Relaxed structures from a DFT study of AlH(CH3)2 adsorbed on Al-terminated θ-CuAl2(001) precovered with 1.1 iPr-amd per nm²

They can include metastable forms and reference structures, such as a clean host or a free molecule. Learned potentials proposed many of the starting structures, and made any amorphous part.

A slab (Al81C18Cu30H41N4), relaxed in rev-vdW-DF2 with the first 60 atoms held:
174
Lattice="13.5152 0 0 0 13.5152 0 0 0 27.5" pbc="T T F"
Al 2.275 0.068 6
Al 5.474 0.428 6
Al 13.447 2.275 6
Al 3.131 2.635 6
Al 7.681 2.771 6
Al 10.88 3.131 6
Al 5.338 4.978 6
Al 8.537 5.338 6
Al 13.087 5.474 6
Al 2.771 5.834 6
Al 10.744 7.681 6
Al 0.428 8.041 6
Al 4.978 8.177 6
Al 8.177 8.537 6
Al 2.635 10.384 6
Al 5.834 10.744 6
Al 10.384 10.88 6
Al 0.068 11.24 6
Al 8.041 13.087 6
Al 11.24 13.447 6
Cu 0 0 7.218
Cu 9.461 1.352 7.218
Cu 5.406 2.703 7.218
Cu 1.352 4.055 7.218
Cu 10.812 5.406 7.218
Cu 6.758 6.758 7.218
Cu 2.703 8.109 7.218
Cu 12.164 9.461 7.218
Cu 8.109 10.812 7.218
Cu 4.055 12.164 7.218
Al 3.987 0.924 8.435
Al 7.186 1.284 8.435
Al 11.736 1.419 8.435
Al 1.419 1.779 8.435
Al 9.393 3.627 8.435
Al 12.591 3.987 8.435
Al 3.627 4.122 8.435
Al 6.826 4.482 8.435
Al 1.284 6.33 8.435
Al 4.482 6.69 8.435
Al 9.033 6.826 8.435
Al 12.232 7.186 8.435
Al 6.69 9.033 8.435
Al 9.889 9.393 8.435
Al 0.924 9.529 8.435
Al 4.122 9.889 8.435
Al 12.096 11.736 8.435
Al 1.779 12.096 8.435
Al 6.33 12.232 8.435
Al 9.529 12.591 8.435
Cu 0 0 9.653
Cu 9.461 1.352 9.653
Cu 5.406 2.703 9.653
Cu 1.352 4.055 9.653
Cu 10.812 5.406 9.653
Cu 6.758 6.758 9.653
Cu 2.703 8.109 9.653
Cu 12.164 9.461 9.653
Cu 8.109 10.812 9.653
Cu 4.055 12.164 9.653
Al 2.843 5.817 10.711
Al 5.5 0.396 10.792
Al 13.407 2.286 10.768
Al 3.11 2.605 10.84
Al 7.676 2.749 10.845
Al 10.874 3.14 10.788
Al 8.528 5.279 10.777
Al 10.799 7.667 10.849
Al 4.991 8.198 10.782
Al 8.238 8.514 10.797
Al 2.574 10.397 10.767
Al 5.847 10.767 10.847
Al 10.377 10.917 10.76
Al 0.03 11.233 10.838
Al 8.06 13.065 10.828
Al 11.217 13.461 10.829
Al 2.239 0.035 10.857
Al 5.355 4.946 10.882
Al 13.074 5.502 10.882
Al 0.392 8.038 10.889
Cu 1.281 4.029 12.11
Cu 10.802 5.423 12.084
Cu 6.761 6.71 12.128
Cu 2.657 8.144 12.095
Cu 12.138 9.468 12.097
Cu 8.081 10.806 12.136
Cu 9.463 1.296 12.156
Cu 5.376 2.698 12.228
Cu 4.076 12.123 12.169
Cu 13.451 13.488 12.167
Al 3.796 0.858 13.026
Al 7.092 0.994 12.97
Al 11.821 1.765 13.006
Al 9.339 3.628 13.038
Al 1.365 6.299 12.959
Al 4.415 6.636 13.001
Al 9.05 6.866 13.047
Al 6.659 8.986 13.032
Al 4.185 9.819 12.979
Al 1.643 11.772 13.042
Al 11.771 11.809 13.01
Al 1.339 1.771 13.117
Al 3.476 4.183 13.147
Al 9.882 9.396 13.069
Al 6.879 4.504 13.251
Al 12.618 4.316 13.388
Al 0.751 9.241 13.39
Al 9.203 12.577 13.441
Al 11.93 7.286 13.554
Al 6.307 11.958 13.552
Al 5.253 2.896 14.74
H 3.669 3.647 14.81
N 12.698 5.74 14.792
C 0.423 6.61 14.768
N 13.456 8.045 14.793
H 10.245 0.689 14.964
H 6.688 5.558 15.204
H 3.895 10.807 15.243
N 8.779 12.829 15.331
C 6.345 4.549 15.504
H 10.188 4.7 15.507
H 11.962 10.274 15.489
N 6.664 11.805 15.516
H 1.817 5.226 15.688
H 2.363 6.913 15.682
C 1.48 6.267 15.816
H 5.744 9.142 15.787
H 4.037 12.492 15.792
C 9.774 0.285 15.885
H 8.369 1.935 15.89
H 10.252 6.427 15.922
H 12.255 3.212 15.982
H 11.063 8.828 15.996
H 0.993 10.405 15.986
H 5.867 0.745 16.093
H 7.155 4.101 16.1
C 4.222 11.447 16.078
C 7.776 12.335 16.073
H 11.339 12.317 16.137
H 5.489 4.771 16.172
C 10.636 5.432 16.2
C 12.162 5.382 16.155
C 13.236 8.643 16.16
C 11.945 9.451 16.221
C 5.269 1.647 16.284
H 4.241 1.329 16.521
C 9.147 1.514 16.547
H 1.859 8.95 16.535
C 5.679 11.209 16.468
H 0.242 3.939 16.595
C 12.661 4.011 16.626
C 0.909 9.499 16.609
H 11.759 0.428 16.716
H 9.924 2.283 16.682
C 5.952 9.719 16.702
C 10.949 13.197 16.666
H 12.529 6.131 16.872
H 1.138 6.38 16.861
H 13.139 7.818 16.88
H 3.58 11.204 16.939
H 7 9.535 16.983
H 5.681 2.156 17.172
H 10.279 5.197 17.215
H 11.813 9.888 17.223
H 5.789 11.727 17.428
H 8.701 1.313 17.53
H 5.303 9.332 17.504
C 7.899 12.375 17.585
H 12.332 3.818 17.659
H 0.775 9.819 17.655
H 10.709 12.904 17.699
H 8.884 12.719 17.889
H 7.755 11.373 18.012
H 7.147 13.044 18.033

A slab (Al81C18Cu30H41N4), relaxed in rev-vdW-DF2 with the first 60 atoms held:
174
Lattice="13.5152 0 0 0 13.5152 0 0 0 27.5" pbc="T T F"
Al 2.275 0.068 6
Al 5.474 0.428 6
Al 13.447 2.275 6
Al 3.131 2.635 6
Al 7.681 2.771 6
Al 10.88 3.131 6
Al 5.338 4.978 6
Al 8.537 5.338 6
Al 13.087 5.474 6
Al 2.771 5.834 6
Al 10.744 7.681 6
Al 0.428 8.041 6
Al 4.978 8.177 6
Al 8.177 8.537 6
Al 2.635 10.384 6
Al 5.834 10.744 6
Al 10.384 10.88 6
Al 0.068 11.24 6
Al 8.041 13.087 6
Al 11.24 13.447 6
Cu 0 0 7.218
Cu 9.461 1.352 7.218
Cu 5.406 2.703 7.218
Cu 1.352 4.055 7.218
Cu 10.812 5.406 7.218
Cu 6.758 6.758 7.218
Cu 2.703 8.109 7.218
Cu 12.164 9.461 7.218
Cu 8.109 10.812 7.218
Cu 4.055 12.164 7.218
Al 3.987 0.924 8.435
Al 7.186 1.284 8.435
Al 11.736 1.419 8.435
Al 1.419 1.779 8.435
Al 9.393 3.627 8.435
Al 12.591 3.987 8.435
Al 3.627 4.122 8.435
Al 6.826 4.482 8.435
Al 1.284 6.33 8.435
Al 4.482 6.69 8.435
Al 9.033 6.826 8.435
Al 12.232 7.186 8.435
Al 6.69 9.033 8.435
Al 9.889 9.393 8.435
Al 0.924 9.529 8.435
Al 4.122 9.889 8.435
Al 12.096 11.736 8.435
Al 1.779 12.096 8.435
Al 6.33 12.232 8.435
Al 9.529 12.591 8.435
Cu 0 0 9.653
Cu 9.461 1.352 9.653
Cu 5.406 2.703 9.653
Cu 1.352 4.055 9.653
Cu 10.812 5.406 9.653
Cu 6.758 6.758 9.653
Cu 2.703 8.109 9.653
Cu 12.164 9.461 9.653
Cu 8.109 10.812 9.653
Cu 4.055 12.164 9.653
Al 5.808 10.701 10.741
Al 2.286 0.067 10.817
Al 3.14 2.607 10.771
Al 7.69 2.745 10.833
Al 10.945 3.11 10.774
Al 5.296 4.995 10.785
Al 8.539 5.321 10.834
Al 13.125 5.519 10.792
Al 10.748 7.702 10.819
Al 4.965 8.176 10.819
Al 8.214 8.539 10.819
Al 2.605 10.378 10.759
Al 10.387 10.905 10.785
Al 0.064 11.232 10.815
Al 11.226 13.429 10.777
Al 5.495 0.433 10.885
Al 13.501 2.259 10.888
Al 2.739 5.83 10.861
Al 0.441 8.068 10.85
Al 8.028 13.104 10.891
Cu 9.458 1.356 12.083
Cu 5.476 2.703 12.081
Cu 10.824 5.41 12.105
Cu 6.774 6.781 12.125
Cu 2.704 8.074 12.129
Cu 8.137 10.815 12.128
Cu 4.018 12.22 12.13
Cu 1.361 4.073 12.18
Cu 12.198 9.506 12.184
Cu 0.053 13.496 12.175
Al 3.685 4.09 13.048
Al 6.902 4.487 13.048
Al 9.114 7.013 13.002
Al 12.363 7.13 12.971
Al 6.551 9.091 13.018
Al 1.688 11.759 12.982
Al 11.83 11.893 13.02
Al 6.287 12.15 12.975
Al 11.738 1.418 13.078
Al 1.792 1.673 13.052
Al 9.413 3.629 13.067
Al 12.562 3.918 13.06
Al 4.498 6.604 13.087
Al 4.055 9.924 13.094
Al 9.989 9.698 13.287
Al 4.359 0.909 13.408
Al 1.39 6.327 13.385
Al 9.258 12.745 13.384
Al 0.915 9.173 13.46
Al 7.327 1.577 13.559
N 8.092 0.035 14.794
N 5.804 0.836 14.801
C 6.647 13.094 14.777
H 9.984 9.705 15.035
H 1.88 4.527 15.144
N 1.457 6.516 15.332
H 0.649 10.818 15.27
Al 9.442 8.071 15.449
N 0.964 8.806 15.381
H 10.477 1.365 15.546
H 5.065 3.438 15.542
H 6.888 11.144 15.693
H 5.223 11.754 15.707
H 13.043 4.669 15.83
C 6.278 12.05 15.828
H 9.065 2.386 15.903
H 11.916 7.289 15.887
H 6.921 8.773 15.861
H 3.315 1.533 15.991
H 6.762 3.154 15.995
C 1.635 5.191 15.996
C 1.232 7.651 16.017
H 10.371 12.36 15.995
C 0.737 10.093 16.106
C 8.705 0.239 16.157
C 5.487 1.388 16.168
C 9.602 1.473 16.208
C 5.72 2.894 16.243
H 12.09 9.909 16.158
H 2.865 10.476 16.309
C 10.946 7.187 16.4
C 7.734 8.3 16.436
H 3.72 5.562 16.51
H 10.737 6.107 16.492
H 3.887 13.459 16.547
C 4.068 1.026 16.617
C 0.34 4.607 16.572
H 8.875 11.608 16.593
C 9.483 12.522 16.629
H 7.365 7.308 16.75
H 0.498 3.543 16.811
C 12.907 10.212 16.829
H 7.888 0.409 16.874
H 6.176 0.922 16.886
C 2.836 5.065 16.94
C 1.943 10.605 16.9
H 6.413 12.386 16.872
H 3.075 3.998 17.055
H 12.746 11.268 17.101
H 1.813 11.682 17.091
H 9.978 1.623 17.232
H 5.51 3.265 17.259
H 11.062 7.593 17.42
H 7.887 8.899 17.351
H 13.504 5.109 17.485
C 1.317 7.635 17.525
H 3.907 1.334 17.663
H 12.825 9.617 17.749
H 9.83 12.664 17.665
H 2.37 7.731 17.832
H 2.656 5.469 17.944
H 0.93 6.701 17.937
H 2.084 10.111 17.87
H 0.757 8.454 17.973

A slab (Al81C18Cu30H41N4), relaxed in rev-vdW-DF2 with the first 60 atoms held:
174
Lattice="13.5152 0 0 0 13.5152 0 0 0 27.5" pbc="T T F"
Al 2.275 0.068 6
Al 5.474 0.428 6
Al 13.447 2.275 6
Al 3.131 2.635 6
Al 7.681 2.771 6
Al 10.88 3.131 6
Al 5.338 4.978 6
Al 8.537 5.338 6
Al 13.087 5.474 6
Al 2.771 5.834 6
Al 10.744 7.681 6
Al 0.428 8.041 6
Al 4.978 8.177 6
Al 8.177 8.537 6
Al 2.635 10.384 6
Al 5.834 10.744 6
Al 10.384 10.88 6
Al 0.068 11.24 6
Al 8.041 13.087 6
Al 11.24 13.447 6
Cu 0 0 7.218
Cu 9.461 1.352 7.218
Cu 5.406 2.703 7.218
Cu 1.352 4.055 7.218
Cu 10.812 5.406 7.218
Cu 6.758 6.758 7.218
Cu 2.703 8.109 7.218
Cu 12.164 9.461 7.218
Cu 8.109 10.812 7.218
Cu 4.055 12.164 7.218
Al 3.987 0.924 8.435
Al 7.186 1.284 8.435
Al 11.736 1.419 8.435
Al 1.419 1.779 8.435
Al 9.393 3.627 8.435
Al 12.591 3.987 8.435
Al 3.627 4.122 8.435
Al 6.826 4.482 8.435
Al 1.284 6.33 8.435
Al 4.482 6.69 8.435
Al 9.033 6.826 8.435
Al 12.232 7.186 8.435
Al 6.69 9.033 8.435
Al 9.889 9.393 8.435
Al 0.924 9.529 8.435
Al 4.122 9.889 8.435
Al 12.096 11.736 8.435
Al 1.779 12.096 8.435
Al 6.33 12.232 8.435
Al 9.529 12.591 8.435
Cu 0 0 9.653
Cu 9.461 1.352 9.653
Cu 5.406 2.703 9.653
Cu 1.352 4.055 9.653
Cu 10.812 5.406 9.653
Cu 6.758 6.758 9.653
Cu 2.703 8.109 9.653
Cu 12.164 9.461 9.653
Cu 8.109 10.812 9.653
Cu 4.055 12.164 9.653
Al 2.258 0.066 10.833
Al 5.455 0.42 10.817
Al 13.437 2.267 10.825
Al 3.106 2.597 10.763
Al 7.662 2.792 10.795
Al 10.865 3.126 10.831
Al 8.505 5.309 10.754
Al 13.111 5.522 10.786
Al 2.822 5.832 10.769
Al 10.733 7.693 10.817
Al 2.649 10.394 10.798
Al 5.824 10.707 10.771
Al 10.416 10.931 10.771
Al 0.114 11.248 10.779
Al 8.001 13.089 10.804
Al 11.241 13.454 10.8
Al 5.35 4.999 10.86
Al 0.477 8.069 10.884
Al 4.982 8.161 10.851
Al 8.167 8.538 10.853
Cu 0.005 0.03 12.118
Cu 9.404 1.388 12.134
Cu 5.419 2.743 12.125
Cu 1.325 3.998 12.126
Cu 10.798 5.408 12.117
Cu 6.744 6.782 12.149
Cu 12.247 9.463 12.139
Cu 8.139 10.811 12.115
Cu 2.763 8.123 12.19
Cu 3.989 12.191 12.153
Al 3.82 1.05 12.968
Al 7.105 1.146 13.023
Al 9.075 3.75 13.003
Al 12.522 3.909 12.984
Al 3.612 4.255 12.959
Al 9.045 6.817 13.036
Al 9.967 9.365 12.982
Al 1.087 9.897 13.032
Al 4.329 9.887 13.005
Al 9.608 12.603 13.048
Al 11.682 1.425 13.079
Al 1.354 6.297 13.101
Al 12.362 7.13 13.067
Al 12.103 11.754 13.079
Al 6.299 12.16 13.106
Al 6.824 9.042 13.28
Al 1.259 1.813 13.381
Al 6.552 4.645 13.428
Al 4.562 6.771 13.396
Al 1.797 12.504 13.478
H 7.318 8.897 14.945
H 6.641 2.741 14.998
H 0.087 3.445 15.116
N 1.024 1.647 15.321
N 5.986 4.648 15.303
N 4.795 6.658 15.348
H 3.69 8.377 15.259
H 2.842 11.183 15.282
Al 8.932 8.438 15.375
N 1.888 12.992 15.374
H 9.591 10.973 15.779
H 4.552 12.806 15.803
H 4.31 2.587 15.887
C 6.36 3.329 15.898
H 2.262 4.01 15.935
C 1.432 0.571 16.012
C 0.436 2.845 15.98
C 5.313 5.591 15.984
H 8.082 6.066 16.095
H 2.245 6.525 16.126
C 4.053 7.724 16.078
C 2.607 11.904 16.094
H 8.463 3.797 16.199
H 12.022 1.888 16.279
H 5.6 9.234 16.289
C 9.767 10.007 16.276
H 10.858 9.878 16.374
H 5.519 1.46 16.537
C 5.215 2.518 16.512
C 8.793 6.804 16.491
H 9.771 6.303 16.596
H 0.784 10.845 16.617
C 3.977 12.345 16.622
C 7.634 3.329 16.749
C 1.467 3.754 16.655
C 12.679 2.602 16.8
C 2.768 7.248 16.771
H 12.129 3.552 16.889
H 2.091 8.103 16.911
C 4.954 8.624 16.936
H 7.914 2.285 16.962
H 0.975 4.689 16.962
H 4.542 11.472 16.977
C 1.755 11.09 17.076
H 2.271 10.145 17.294
H 9.345 10.066 17.295
H 3.926 13.069 17.447
C 1.34 0.572 17.521
H 4.962 2.812 17.54
H 1.943 3.316 17.545
C 5.09 5.399 17.467
H 8.458 7.095 17.503
H 4.335 9.3 17.544
H 4.15 4.853 17.634
H 5.61 8.07 17.619
H 7.531 3.851 17.711
H 0.41 0.069 17.827
H 12.863 2.23 17.816
H 2.929 6.787 17.754
H 1.328 1.58 17.931
H 5.903 4.826 17.915
H 2.171 0.035 17.979
H 5.015 6.349 17.996
H 1.572 11.588 18.035

A slab (Al81C18Cu30H41N4), relaxed in rev-vdW-DF2 with the first 60 atoms held:
174
Lattice="13.5152 0 0 0 13.5152 0 0 0 27.5" pbc="T T F"
Al 2.275 0.068 6
Al 5.474 0.428 6
Al 13.447 2.275 6
Al 3.131 2.635 6
Al 7.681 2.771 6
Al 10.88 3.131 6
Al 5.338 4.978 6
Al 8.537 5.338 6
Al 13.087 5.474 6
Al 2.771 5.834 6
Al 10.744 7.681 6
Al 0.428 8.041 6
Al 4.978 8.177 6
Al 8.177 8.537 6
Al 2.635 10.384 6
Al 5.834 10.744 6
Al 10.384 10.88 6
Al 0.068 11.24 6
Al 8.041 13.087 6
Al 11.24 13.447 6
Cu 0 0 7.218
Cu 9.461 1.352 7.218
Cu 5.406 2.703 7.218
Cu 1.352 4.055 7.218
Cu 10.812 5.406 7.218
Cu 6.758 6.758 7.218
Cu 2.703 8.109 7.218
Cu 12.164 9.461 7.218
Cu 8.109 10.812 7.218
Cu 4.055 12.164 7.218
Al 3.987 0.924 8.435
Al 7.186 1.284 8.435
Al 11.736 1.419 8.435
Al 1.419 1.779 8.435
Al 9.393 3.627 8.435
Al 12.591 3.987 8.435
Al 3.627 4.122 8.435
Al 6.826 4.482 8.435
Al 1.284 6.33 8.435
Al 4.482 6.69 8.435
Al 9.033 6.826 8.435
Al 12.232 7.186 8.435
Al 6.69 9.033 8.435
Al 9.889 9.393 8.435
Al 0.924 9.529 8.435
Al 4.122 9.889 8.435
Al 12.096 11.736 8.435
Al 1.779 12.096 8.435
Al 6.33 12.232 8.435
Al 9.529 12.591 8.435
Cu 0 0 9.653
Cu 9.461 1.352 9.653
Cu 5.406 2.703 9.653
Cu 1.352 4.055 9.653
Cu 10.812 5.406 9.653
Cu 6.758 6.758 9.653
Cu 2.703 8.109 9.653
Cu 12.164 9.461 9.653
Cu 8.109 10.812 9.653
Cu 4.055 12.164 9.653
Al 8.496 5.254 10.711
Al 5.477 0.446 10.818
Al 3.098 2.599 10.784
Al 10.903 3.119 10.798
Al 5.296 4.992 10.825
Al 13.089 5.524 10.773
Al 0.417 8.075 10.849
Al 4.983 8.197 10.788
Al 2.657 10.401 10.836
Al 5.845 10.744 10.811
Al 0.108 11.248 10.761
Al 8.005 13.11 10.786
Al 11.225 13.398 10.822
Al 2.265 0.044 10.864
Al 13.47 2.272 10.865
Al 7.646 2.724 10.875
Al 2.733 5.858 10.882
Al 10.719 7.711 10.894
Al 8.183 8.537 10.904
Al 10.367 10.826 10.859
Cu 0.005 0.027 12.143
Cu 9.434 1.343 12.122
Cu 5.389 2.737 12.107
Cu 10.8 5.424 12.096
Cu 6.705 6.755 12.128
Cu 12.169 9.476 12.109
Cu 8.112 10.824 12.104
Cu 1.323 4.051 12.172
Cu 2.662 8.166 12.181
Cu 4.038 12.147 12.172
Al 3.868 1.007 12.984
Al 9.24 3.673 13
Al 12.527 3.982 13.034
Al 8.945 6.663 12.997
Al 4.464 9.791 13.034
Al 1.011 9.89 13.023
Al 6.393 12.435 13.003
Al 11.709 1.483 13.065
Al 3.609 4.171 13.074
Al 0.941 6.457 13.056
Al 4.42 6.689 13.111
Al 12.096 11.743 13.076
Al 9.566 12.581 13.074
Al 6.687 4.511 13.302
Al 7.244 1.503 13.411
Al 1.32 1.808 13.389
Al 11.914 7.318 13.382
Al 7 8.96 13.389
Al 1.819 12.465 13.479
Al 9.973 9.665 13.562
C 9.29 7.65 14.77
N 10.728 8.124 14.785
N 8.429 8.896 14.786
H 6.412 4.498 15.008
H 0.149 3.383 15.146
H 2.928 11.135 15.202
N 1.147 1.615 15.33
N 2.031 12.967 15.356
H 13.024 9.547 15.528
H 7.307 11.373 15.479
H 4.741 12.727 15.625
Al 6.891 2.903 15.679
H 9.598 5.722 15.703
H 7.912 6.257 15.703
C 8.95 6.603 15.827
H 4.392 2.105 15.94
H 2.383 3.984 15.915
H 9.04 11.378 15.881
C 1.614 0.554 16.008
C 0.556 2.808 16.002
H 13.067 7.014 15.984
H 5.899 9.266 15.992
H 11.579 10.488 15.969
C 2.785 11.864 16.027
C 8.065 9.436 16.147
C 11.331 8.323 16.152
C 12.169 9.593 16.224
C 8.06 10.962 16.17
H 9.41 3.413 16.268
H 12.165 1.823 16.356
H 11.592 6.176 16.529
C 4.202 12.247 16.457
C 5.217 2.377 16.62
C 1.576 3.763 16.631
C 12.16 7.115 16.604
H 6.678 7.799 16.624
C 6.716 8.896 16.635
H 4.752 11.335 16.737
C 8.49 3.187 16.83
H 0.955 10.99 16.813
C 12.844 2.52 16.872
H 1.072 4.713 16.872
H 9.06 6.951 16.87
H 10.507 8.439 16.87
H 8.834 9.105 16.861
H 12.291 3.459 17.033
C 2.012 11.081 17.095
H 12.566 9.721 17.243
H 2.43 10.064 17.165
H 7.819 11.324 17.182
H 5.417 1.507 17.27
H 4.862 3.199 17.265
H 4.234 12.931 17.316
H 8.68 2.26 17.399
C 1.651 0.574 17.518
H 2.043 3.388 17.552
H 8.333 3.994 17.566
H 12.477 7.241 17.651
H 6.519 9.236 17.664
H 0.788 0.017 17.915
H 2.558 0.098 17.897
H 1.617 1.587 17.914
H 13.084 2.106 17.859
H 2.071 11.531 18.095

A slab (Al81C18Cu30H41N4), relaxed in rev-vdW-DF2 with the first 60 atoms held:
174
Lattice="13.5152 0 0 0 13.5152 0 0 0 30" pbc="T T F"
Al 2.275 0.068 6
Al 5.474 0.428 6
Al 13.447 2.275 6
Al 3.131 2.635 6
Al 7.681 2.771 6
Al 10.88 3.131 6
Al 5.338 4.978 6
Al 8.537 5.338 6
Al 13.087 5.474 6
Al 2.771 5.834 6
Al 10.744 7.681 6
Al 0.428 8.041 6
Al 4.978 8.177 6
Al 8.177 8.537 6
Al 2.635 10.384 6
Al 5.834 10.744 6
Al 10.384 10.88 6
Al 0.068 11.24 6
Al 8.041 13.087 6
Al 11.24 13.447 6
Cu 0 0 7.218
Cu 9.461 1.352 7.218
Cu 5.406 2.703 7.218
Cu 1.352 4.055 7.218
Cu 10.812 5.406 7.218
Cu 6.758 6.758 7.218
Cu 2.703 8.109 7.218
Cu 12.164 9.461 7.218
Cu 8.109 10.812 7.218
Cu 4.055 12.164 7.218
Al 3.987 0.924 8.435
Al 7.186 1.284 8.435
Al 11.736 1.419 8.435
Al 1.419 1.779 8.435
Al 9.393 3.627 8.435
Al 12.591 3.987 8.435
Al 3.627 4.122 8.435
Al 6.826 4.482 8.435
Al 1.284 6.33 8.435
Al 4.482 6.69 8.435
Al 9.033 6.826 8.435
Al 12.232 7.186 8.435
Al 6.69 9.033 8.435
Al 9.889 9.393 8.435
Al 0.924 9.529 8.435
Al 4.122 9.889 8.435
Al 12.096 11.736 8.435
Al 1.779 12.096 8.435
Al 6.33 12.232 8.435
Al 9.529 12.591 8.435
Cu 0 0 9.653
Cu 9.461 1.352 9.653
Cu 5.406 2.703 9.653
Cu 1.352 4.055 9.653
Cu 10.812 5.406 9.653
Cu 6.758 6.758 9.653
Cu 2.703 8.109 9.653
Cu 12.164 9.461 9.653
Cu 8.109 10.812 9.653
Cu 4.055 12.164 9.653
Al 2.248 0.064 10.845
Al 5.509 0.424 10.78
Al 3.108 2.586 10.774
Al 7.678 2.745 10.842
Al 10.921 3.103 10.771
Al 5.308 4.98 10.806
Al 8.529 5.304 10.783
Al 13.111 5.514 10.802
Al 2.769 5.824 10.819
Al 10.733 7.705 10.805
Al 4.977 8.205 10.811
Al 8.186 8.546 10.808
Al 2.593 10.413 10.763
Al 5.833 10.749 10.81
Al 10.379 10.918 10.778
Al 0.054 11.271 10.825
Al 8.044 13.098 10.839
Al 11.219 13.439 10.773
Al 13.47 2.25 10.855
Al 0.433 8.083 10.866
Cu 13.501 0.002 12.139
Cu 9.422 1.351 12.112
Cu 5.463 2.684 12.147
Cu 10.826 5.438 12.104
Cu 6.741 6.782 12.122
Cu 2.682 8.138 12.14
Cu 8.129 10.87 12.147
Cu 3.994 12.175 12.128
Cu 1.338 3.992 12.162
Cu 12.178 9.527 12.157
Al 3.879 1.003 12.974
Al 12.51 3.877 12.99
Al 6.938 4.498 13.001
Al 9.874 9.353 13.047
Al 1.033 9.879 13.013
Al 4.174 9.893 13.044
Al 11.767 11.87 13.01
Al 6.307 12.387 12.976
Al 11.666 1.375 13.1
Al 9.421 3.649 13.052
Al 3.631 4.103 13.076
Al 1.239 6.327 13.087
Al 4.434 6.616 13.064
Al 9.037 6.865 13.066
Al 12.285 7.211 13.078
Al 6.664 9.079 13.078
Al 7.247 1.374 13.368
Al 1.317 1.766 13.379
Al 1.819 12.447 13.444
Al 9.23 12.795 13.455
H 6.438 3.126 15.122
H 0.252 3.399 15.142
H 2.792 11.039 15.21
H 9.606 11.093 15.178
N 7.466 1.377 15.316
N 1.118 1.563 15.325
N 1.938 12.889 15.349
N 8.737 12.933 15.351
H 4.584 12.532 15.87
C 8.034 0.365 15.995
C 1.502 0.467 16
C 6.772 2.512 15.983
C 0.593 2.783 15.997
H 2.497 3.826 15.952
C 2.575 11.735 16.047
C 9.26 11.713 16.032
H 4.83 1.534 16.063
H 7.298 10.774 16.128
H 8.602 3.661 16.178
H 11.261 12.521 16.24
H 12.145 1.907 16.34
H 0.671 10.786 16.486
C 3.955 12.05 16.637
C 5.464 2.165 16.707
C 1.676 3.64 16.663
C 8.218 10.831 16.731
C 12.847 2.588 16.847
C 7.702 3.441 16.772
H 8.621 9.81 16.817
C 10.533 11.962 16.85
H 4.912 3.098 16.904
H 1.248 4.616 16.941
H 4.446 11.109 16.933
H 12.341 3.561 16.956
H 7.184 4.395 16.96
C 1.654 10.921 16.964
H 2.093 9.922 17.111
H 10.986 10.995 17.121
C 7.802 0.241 17.483
C 1.403 0.441 17.509
H 3.927 12.705 17.52
H 2.108 3.191 17.569
H 5.607 1.652 17.668
H 8.02 3.042 17.746
H 7.957 11.169 17.742
H 6.878 13.184 17.658
H 0.434 0.006 17.8
H 10.359 12.523 17.778
H 1.468 1.439 17.942
H 13.045 2.197 17.853
H 7.682 1.216 17.956
H 1.503 11.367 17.955
H 8.621 13.24 17.985
H 2.188 13.345 17.956
H 10.508 2.012 19.151
H 11.323 0.47 19.457
C 10.868 1.341 19.951
H 0.988 2.809 20.36
H 9.973 1 20.495
H 0.812 1.056 20.544
C 0.542 2.023 20.995
Al 12.118 2.295 21.126
H 1.041 2.098 21.973
H 11.546 3.351 22.181
